Computed values

Q: What does DFT (r2SCAN) give for cubic Lu2RhIr in No. 225?
A: The partial DOS of Lu 5d states at EF per eV and Lu atom is 0.16, the partial DOS of Lu 4f states at EF per eV and Lu atom is 0.001, the partial DOS of Rh 4d states at EF per eV and Rh atom is 0.46 and the partial DOS of Ir 5d states at EF per eV and Ir atom is 0.20.

Task: estimate the DFT (r2SCAN) result for tetragonal Hf5Ni2Ir in No. 140.
Answer: partial DOS of Hf 5d states at EF per eV and Hf atom 1.02, partial DOS of Ni 3d states at EF per eV and Ni atom 0.60 and partial DOS of Ir 5d states at EF per eV and Ir atom 0.32

Q: What does r2SCAN+rVV10 give for tetragonal Sr2ZnBi5 in No. 107?
A: The partial DOS of Sr 4d states at EF per eV and Sr atom is 0.35, the partial DOS of Zn 3d states at EF per eV and Zn atom is 0.007, the partial DOS of Bi 6s states at EF per eV and Bi atom is 0.036 and the partial DOS of Bi 6p states at EF per eV and Bi atom is 0.56.

Task: estimate the DFT (r2SCAN) result for orthorhombic ScZrZn2 in No. 63.
Answer: partial DOS of Sc 3d states at EF per eV and Sc atom 0.97, partial DOS of Zr 4d states at EF per eV and Zr atom 1.05 and partial DOS of Zn 3d states at EF per eV and Zn atom 0.015

Q: What does DFT (r2SCAN) give for rhombohedral Fe3AlC in No. 166?
A: The partial DOS of Fe 3d states at EF per eV and Fe atom is 0.96, the partial DOS of Al 3p states at EF per eV and Al atom is 0.080 and the partial DOS of C 2p states at EF per eV and C atom is 0.066.

Task: estimate the r2SCAN+rVV10 result for monoclinic La6BiP2S3 in No. 12.
Answer: partial DOS of La 5d states at EF per eV and La atom 0.54, partial DOS of La 4f states at EF per eV and La atom 0.095, partial DOS of Bi 6s states at EF per eV and Bi atom 0.001, partial DOS of Bi 6p states at EF per eV and Bi atom 0.13, partial DOS of P 3p states at EF per eV and P atom 0.057 and partial DOS of S 3p states at EF per eV and S atom 0.049

Q: What does DFT (r2SCAN) give for monoclinic La8CoIrAu2 in No. 10?
A: The partial DOS of La 5d states at EF per eV and La atom is 1.22, the partial DOS of La 4f states at EF per eV and La atom is 0.12, the partial DOS of Co 3d states at EF per eV and Co atom is 0.30, the partial DOS of Ir 5d states at EF per eV and Ir atom is 0.14 and the partial DOS of Au 5d states at EF per eV and Au atom is 0.069.

Q: What does DFT (r2SCAN) give for orthorhombic CaPt2AuO6 in No. 65?
A: The partial DOS of Ca 3d states at EF per eV and Ca atom is 0.030, the partial DOS of Pt 5d states at EF per eV and Pt atom is 0.49, the partial DOS of Au 5d states at EF per eV and Au atom is 0.26 and the partial DOS of O 2p states at EF per eV and O atom is 0.12.

Q: What does DFT (r2SCAN) give for tetragonal YPd5P in No. 123?
A: The partial DOS of Y 4d states at EF per eV and Y atom is 0.18, the partial DOS of Pd 4d states at EF per eV and Pd atom is 0.19 and the partial DOS of P 3p states at EF per eV and P atom is 0.49.

Q: What does DFT (r2SCAN) give for Ti3Rh2Ir in P4/mmm?
A: The partial DOS of Ti 3d states at EF per eV and Ti atom is 1.01, the partial DOS of Rh 4d states at EF per eV and Rh atom is 0.32 and the partial DOS of Ir 5d states at EF per eV and Ir atom is 0.25.

Task: estimate the DFT (r2SCAN) result for tetragonal Sc2AgGe2 in No. 127.
Answer: partial DOS of Sc 3d states at EF per eV and Sc atom 0.85, partial DOS of Ag 4d states at EF per eV and Ag atom 0.096, partial DOS of Ge 4s states at EF per eV and Ge atom 0.014 and partial DOS of Ge 4p states at EF per eV and Ge atom 0.22

Task: estimate the r2SCAN+rVV10 result for orthorhombic CaSnBi in No. 63.
Answer: partial DOS of Ca 3d states at EF per eV and Ca atom 0.36, partial DOS of Sn 5s states at EF per eV and Sn atom 0.059, partial DOS of Sn 5p states at EF per eV and Sn atom 0.64, partial DOS of Bi 6s states at EF per eV and Bi atom 0.029 and partial DOS of Bi 6p states at EF per eV and Bi atom 0.35

Task: estimate the DFT (r2SCAN) result for hexagonal NbV6Sn6 in No. 191.
Answer: partial DOS of Nb 4d states at EF per eV and Nb atom 0.66, partial DOS of V 3d states at EF per eV and V atom 0.68, partial DOS of Sn 5s states at EF per eV and Sn atom 0.009 and partial DOS of Sn 5p states at EF per eV and Sn atom 0.070

Q: What does DFT (r2SCAN) give for orthorhombic Zr3NiIr2Ga2Al in No. 38?
A: The partial DOS of Zr 4d states at EF per eV and Zr atom is 0.48, the partial DOS of Ni 3d states at EF per eV and Ni atom is 0.29, the partial DOS of Ir 5d states at EF per eV and Ir atom is 0.40, the partial DOS of Ga 4s states at EF per eV and Ga atom is 0.020, the partial DOS of Ga 4p states at EF per eV and Ga atom is 0.29 and the partial DOS of Al 3p states at EF per eV and Al atom is 0.28.

Task: estimate the DFT (r2SCAN) result for orthorhombic Mo3Cr in No. 65.
Answer: partial DOS of Mo 4d states at EF per eV and Mo atom 0.27 and partial DOS of Cr 3d states at EF per eV and Cr atom 0.27

Q: What does DFT (r2SCAN) give for orthorhombic Zr6CoS2 in No. 58?
A: The partial DOS of Zr 4d states at EF per eV and Zr atom is 0.89, the partial DOS of Co 3d states at EF per eV and Co atom is 0.84 and the partial DOS of S 3p states at EF per eV and S atom is 0.086.